First-principles data

With r²SCAN, we obtain for hcp Ru asymmetric 70° GB (10 -6 -4 1)/(8 -6 -2 -9) with interstitial C (position 19 in the MLIP stability order of 94 sites (most stable = 1), coverage of 0.99 solute atoms per nm²) (remark: not checked against measurements) a binding energy relative to the solute's most stable bulk Ru site, negative when bound of -1.23 eV.